First-principles data

compound, case, theory, remark, result
"Mo(110), with half a layer of O in threefold hollows (2×1)", "C atom (in C8H21N2Si; bonded to 2 H, N and C; one of 4 alike) of reacted SiH2(NEt2)2 (split into C8H21N2Si (on O) and H (on Mo)), coverage 0.55 per nm²", r²SCAN ΔSCF on r²SCAN+rVV10 geometries, "its lab check passed, but had no case like this; other products may be lower", C 1s core-level binding energy relative to EF (calibrated against one experimental peak) 285.59 eV
bare (110)-oriented tantalum surface, "C atom (bonded to H and 2 C, and to 2 Ta of the surface; C-C 1.45 to 1.50 Å, C-surface Ta 2.35 to 2.42 Å) of intact adsorbed pyridine, coverage 0.81 per nm²", r²SCAN ΔSCF on r²SCAN+rVV10 geometries, "its lab check passed, but had no case like this", C 1s core-level binding energy relative to EF (calibrated against one experimental peak) 284.52 eV
"O-terminated TiN(111) (1 ML of O on the sites of the next N layer, with H on one third of the O atoms)", "C atom (in C12H35HfN4; bonded to 3 H and C; one of 4 alike) of reacted Hf(NEtMe)4 (turned into C12H35HfN4 (with H3 from the slab, on O)), coverage 0.62 per nm²", PBEsol ΔSCF on r²SCAN+rVV10 geometries, "its lab check passed, but had no case like this; an idealized termination; other products may be lower; the hole is probably overscreened in this small cell", C 1s core-level binding energy relative to EF (calibrated against one experimental peak) 286.28 eV
(0001) surface of β-Si₃N₄ with NH₂ and NH coverages of 6.0 and 6.0 nm⁻², "C atom (in a molecule with no bond to the surface; bonded to 3 H and C; one of 8 alike) of intact adsorbed Hf(NEt2)4, coverage 0.67 per nm²", HSE06 ΔSCF on r²SCAN+rVV10 geometries, "its lab check passed, but had no case like this", "C 1s BE (vs. E_vac of the adsorbate-free surface, one-point calibration to experiment) 289.18 eV"
bare C54-TiSi2(001), "C atom (bonded to 3 H and C; 2.7 Å above the adsorbate-free surface's top heavy atom) of intact adsorbed W(NtBu)2(NMe2)2, coverage 0.64 per nm²", RPBE ΔSCF on r²SCAN+rVV10 geometries, "its lab check passed, but had no case like this; the thin slab distorts; the surface is metastable, as it has a lower form; partly dissociated, with a bond stretched by over 18%; a bond of the surface opens", C 1s core-level binding energy relative to EF (calibrated against one experimental peak) 284.92 eV
H-terminated Ge(100)-(2×1) (one H per dimer atom), "C atom (in C2H5; bonded to 3 H and C) of the adsorbed product of the step Ge-H* + ZnEt2 → Ge-Et* + ZnHEt, coverage 0.78 per nm²", r²SCAN ΔSCF on r²SCAN+rVV10 geometries, the product may have lower forms, "C 1s BE (vs. E_vac of the adsorbate-free surface, one-point calibration to experiment) 289.32 eV"
bare (111)-oriented copper surface, "C atom (in a molecule with no bond to the surface; bonded to 2 H, N and C; one of 3 alike) of intact adsorbed NEt3, coverage 1.14 per nm²", RPBE ΔSCF on r²SCAN+rVV10 geometries, "its lab check passed, but had no case like this; a charge-transfer final state, so the main line may lie higher", C 1s core-level binding energy relative to EF (calibrated against one experimental peak) 285.34 eV
"hydroxylated monoclinic ZrO2(001), with 7.5 bridging OH per nm²", "C atom (in C12H29N3Ta; bonded to 2 H, N and C; one of 4 alike) of the adsorbed product of the step O-H* + Ta(NtBu)(NEt2)3 → O-Ta(NtBu)(NEt2)2* + HNEt2, coverage 0.93 per nm²", PBEsol ΔSCF on r²SCAN+rVV10 geometries, "its lab check passed, but had no case like this; the product may have lower forms", "C 1s BE (vs. E_vac of the adsorbate-free surface, one-point calibration to experiment) 290.21 eV"
surface-hydroxylated m-HfO₂(1̄11) (2.3 OH_t and 2.3 OH_br per nm²), "C atom (in C5H5Co; bonded to H, 2 C and Co; one of 5 alike) of the adsorbed product of the step O-H* + CoCp2 → O-Co(C5H5)* + CpH, coverage 0.76 per nm²", HSE06 ΔSCF on r²SCAN+rVV10 geometries, "its lab check passed, but had no case like this; the product may have lower forms; less sure, as electrons probably drifted into a level that the hole pulls down; functionals disagree widely", "C 1s BE (vs. E_vac of the adsorbate-free surface, one-point calibration to experiment) 289.37 eV"
"hydroxylated wurtzite ZnO(0001), with 5.6 bridging OH per nm²", "C atom (in C2H6Al; bonded to 3 H and Al; C-Al 1.96 Å) of reacted AlMe3 (split into C2H6Al (on O) and CH3 (on Zn)), coverage 0.92 per nm²", r²SCAN ΔSCF on r²SCAN+rVV10 geometries, "its lab check passed, but had no case like this; the slab has an unscreened polarization field; the slab's own field lowers the top's lines by roughly 0.2 eV against the substrate's; other products may be lower", "C 1s BE (vs. E_vac of the adsorbate-free surface, one-point calibration to experiment) 286.44 eV"
hydroxylated α-Al₂O₃(0001) termination with 15.3 μ-OH/nm², "C atom (in C6H14AlO2; bonded to 3 H and C; one of 4 alike) of the adsorbed product of the step O-H* + Al(OiPr)3 → O-Al(OiPr)2* + iPrOH, coverage 0.73 per nm²", PBEsol ΔSCF on r²SCAN+rVV10 geometries, "its lab check passed, but had no case like this; the product may have lower forms", "C 1s BE (vs. E_vac of the adsorbate-free surface, one-point calibration to experiment) 288.82 eV"
bare (0001)-oriented ruthenium surface, "C atom (bonded to 3 H and C; one of 3 alike) of intact adsorbed dicobalt hexacarbonyl tert-butylacetylene, coverage 0.63 per nm²", RPBE ΔSCF on r²SCAN+rVV10 geometries, "its lab check passed, but had no case like this; partly dissociated, with a bond stretched by over 18%; a charge-transfer final state, so the main line may lie higher", C 1s core-level binding energy relative to EF (calibrated against one experimental peak) 284.01 eV